Q: What does r2SCAN+rVV10 with HSE06 band edges give for Pm-3m SrZrO3(110) on I-42d CdSiAs2(101)?
A: The valence offset (film less substrate) is -2.41 eV and the conduction offset (film less substrate) is 0.99 eV.

Task: estimate the HSE06+SOC result for In0.25Ga0.75P0.375Sb0.625/InP0.5As0.5, coherently strained to (001)-oriented InP.
Answer: hole barrier from the first layer into the second 0.573 eV and calculated second layer's gap 0.834 eV

Q: What does r2SCAN give for PdSn3/6H-SiC(0001)?
A: The interface energy is 1.61 J/m².

Q: What does r2SCAN with HSE06 band edges give for V3Si/Si(001), with segregated Te (remark: this method failed its lab check)?
A: The electron barrier is 0.39 eV and the hole barrier is 0.73 eV.